Crystal & Space group & Case & Functional & Remark & Result \\
\hline
wurtzite GaN & No. 186 & Sn_Ga–Vac_Ga center, spin-1/2 center with charge -1 and roughly C1 symmetry & DD-PBE0 on HSE06 geometries & - & integrated spin density summed over all Ga sites -0.01 electrons; integrated spin density summed over all N sites 1.01 electrons; integrated spin density summed over all Sn sites 0.00 electrons \\
ZnGaInO4 & No. 10 & Si_Ga–Vac_Ga center, Ga/Zn row ordering, -1 charge state, spin-1/2, near-C1 symmetry & PBEsol on HSE06 geometries & this charge is never the stable one & integrated spin density summed over all Ga sites -0.01 electrons; integrated spin density summed over all In sites 0.00 electrons; integrated spin density summed over all O sites 0.92 electrons; integrated spin density summed over all Si sites 0.00 electrons; integrated spin density summed over all Zn sites 0.09 electrons \\
monoclinic Ga2O3 & - & Ge_Ga–Vac_Ga center, -1 charge state, S = 1/2, on a 4-fold coordinated Ga site (mean Ga–O distance 1.84 Å) and a 4-fold one (mean Ga–O distance 1.84 Å), near-Cs symmetry & PBEsol on HSE06 geometries & this charge is never the stable one & integrated spin density summed over all Ga sites -0.01 electrons; integrated spin density summed over all Ge sites 0.00 electrons; integrated spin density summed over all O sites 1.01 electrons \\